Simulation summary

crystal	symmetry	case	functional	remark	defect formation enthalpy ΔH$_{f}$ [eV]
Hf3Ti2S4Se6	-	neutral S vacancy (site 2 of 4) in a sheet, 30-atom cell, from the pure elements	rev-vdW-DF2	doubtful: it includes the strain energy of another functional's geometry	3.1
monoclinic Nb$_{2}$Ti$_{3}$C$_{5}$	C2/m, #12	point defect Nb$_{Ti}^{0}$ (site 1 of 2), 30-atom supercell, elemental reference states	PET-MAD-S 1.6 (machine-learned potential)	-	0.7
tetragonal Nb$_{14}$WZn	P4/mmm, #123	point defect Zn$_{Nb}^{0}$ (site 2 of 5), 32-atom supercell, elemental reference states	BEEF-vdW	doubtful: it includes the strain energy of another functional's geometry	-0.1
monoclinic Ba$_{2}$LaZrO$_{6}$	C2/m, #12	point defect V$_{Ba}^{0}$, 30-atom supercell, elemental reference states	BEEF-vdW	doubtful: it includes the strain energy of another functional's geometry	7.1
cubic Mg$_{6}$MnO$_{8}$	Fm$\bar{3}$m, #225	point defect V$_{O}^{0}$ (5-fold site), 30-atom supercell, elemental reference states	DFT (LDA)	doubtful: it includes the strain energy of another functional's geometry	5.9
rhombohedral Ba$_{2}$SrZn$_{2}$Ga$_{2}$	R$\bar{3}$m, #166	point defect Ba$_{Sr}^{0}$, 28-atom supercell, elemental reference states	DFT-PBEsol	-	0.3
NbW3S4Se4	P-6m2	neutral W-on-Se antisite (site 2 of 2), 36-atom cell, from the pure elements	TM	doubtful: it includes the strain energy of another functional's geometry	4.9
CaRhAsF	P4/nmm	neutral Ca vacancy, 32-atom cell, from the pure elements	DFT-PBEsol	doubtful	2.7
La3Au2Cu4	C2/m	neutral Au vacancy, 27-atom cell, from the pure elements	DFT-PBEsol	-	2.0
ScBiFe2O6	Amm2	neutral O vacancy (next to 2 Fe and 1 Sc), 30-atom cell, from the pure elements	DFT-PBEsol	not the ground state	3.7
trigonal PtSeTe	P3m1, #156	point defect Pt$_{i}^{0}$, 45-atom supercell, elemental reference states	DFT-r2SCAN	doubtful: it includes the strain energy of another functional's geometry	1.3
orthorhombic MnFe$_{6}$CoB$_{4}$	Cmm2, #35	point defect V$_{Fe}^{0}$ (next to 4 B, 10 Fe and 1 Mn), 36-atom supercell, elemental reference states	WC	doubtful: it includes the strain energy of another functional's geometry	2.5
monoclinic ZrTi$_{2}$MoN$_{2}$	P2/m, #10	point defect Ti$_{Mo}^{0}$, 24-atom supercell, elemental reference states	r²SCAN+SOC	-	-1.3
monoclinic Rb$_{2}$Ti$_{6}$O$_{13}$	C2/m, #12	point defect O$_{i}^{0}$, 42-atom supercell, elemental reference states	DFT-HSE06	-	1.2
monoclinic Zr$_{3}$Ti$_{4}$NiSi$_{8}$	Pm, #6	point defect V$_{Zr}^{0}$ (site 2 of 3), 32-atom supercell, elemental reference states	OFR2	doubtful: it includes the strain energy of another functional's geometry	3.4
monoclinic ordered InGaS$_{0.5}$Te$_{2.5}$	Cm, #8	point defect Ga$_{i}^{0}$, 30-atom supercell, elemental reference states	MACE-MPA-0+D3(BJ) (machine-learned potential)	-	0.4
trigonal Na$_{2}$ZrF$_{6}$	P$\bar{3}$1m, #162	point defect Zr$_{i}^{0}$, 27-atom supercell, elemental reference states	GAM	doubtful: it includes the strain energy of another functional's geometry	4.8
rhombohedral Sb$_{4}$Se$_{3}$	R$\bar{3}$m, #166	point defect H$_{i}^{0}$, in the selenium-rich limit, using a cell of 28 atoms	DFT (LDA)	doubtful: it includes the strain energy of another functional's geometry	0.7
orthorhombic AgNiPtO$_{4}$	Imma, #74	point defect V$_{O}^{0}$ (next to 1 Ag, 1 Ni and 2 Pt), 28-atom supercell, elemental reference states	DFT-PBEsol	-	1.8
Ba2Sr3Ca4	C2/m	neutral Sr vacancy (next to 3 Ba, 7 Ca and 2 Sr), 36-atom cell, from the pure elements	DFT-HSE06	doubtful: it includes the strain energy of another functional's geometry	1.0
cubic BaSr$_{2}$O	Fd$\bar{3}$m, #227	point defect O$_{i}^{0}$, 32-atom supercell, elemental reference states	DFT-r2SCAN	doubtful: the cells may be in different spin or electronic states, so their differences needn't come from the stated change	-6.4
B3N2As	P3m1	neutral As vacancy (site 1 of 2), 48-atom cell, from the pure elements	DFT-r2SCAN	-	-0.4
rhombohedral SnHgSe$_{2}$	R3m, #160	point defect Sn$_{Hg}^{0}$, 28-atom supercell, elemental reference states	r²SCAN+D3(BJ)	-	-1.5
Ge3Si5	P-4m2	neutral Ge vacancy (site 2 of 2), 32-atom cell, Ge-rich	DFT (LDA)	doubtful: it includes the strain energy of another functional's geometry	3.5
tetragonal ZrTaSi	P4/nmm, #129	point defect B$_{i}^{0}$, 24-atom supercell, elemental reference states	PET-OMat-S (machine-learned potential)	-	0.9
tetragonal Sr$_{4}$YSe$_{5}$	I4/m, #87	point defect Sr$_{i}^{0}$, 30-atom supercell, elemental reference states	DFT-r2SCAN	-	4.9
ScIn2AlN4	P3m1	neutral Sc-on-In antisite (site 1 of 2), 32-atom cell, from the pure elements	DFT-HSE06	doubtful: it includes the strain energy of another functional's geometry	-3.7
monoclinic Li$_{2}$SnS$_{3}$	C2/c, #15	point defect V$_{Sn}^{0}$ (site 2 of 2), 24-atom supercell, elemental reference states	DFT-PBEsol	doubtful	6.2
tetragonal ordered PdNiGe$_{0.5}$Si$_{0.5}$	P4mm, #99	point defect Si$_{Pd}^{0}$ (next to 4 Ge, 4 Ni, 4 Pd and 1 Si), 24-atom supercell, elemental reference states	DFT-PBEsol	-	2.5
tetragonal ordered Mg$_{0.5}$Zn$_{0.5}$Pd	I4/mmm, #139	point defect Pd$_{Zn}^{0}$, 32-atom supercell, elemental reference states	DFT-PBEsol	-	0.6
cubic CdZrF$_{6}$	Fm$\bar{3}$m, #225	point defect Cd$_{Zr}^{0}$, 32-atom supercell, elemental reference states	SevenNet-0 (machine-learned potential)	-	13.0
TaIrSi	Pnma	neutral Ta vacancy, 24-atom cell, from the pure elements	DFT-PBEsol	-	3.1